Q: What does RPBE on r2SCAN geometries give for dissolved Si in TaN (P-6m2) (rich limits set by the pure elements or spontaneous vacancies, ignoring other compounds) (remark: the same calculation in r2SCAN missed its lab check; may not be converged with the cell's size; this route is in doubt)?
A: The Q (V_N mechanism, equilibrium, Ta-rich, from the most stable site) is 5.93 eV and the equilibrium activation energy for diffusion by the N vacancy mechanism, relative to its most stable site (N-rich limit) is 11.11 eV.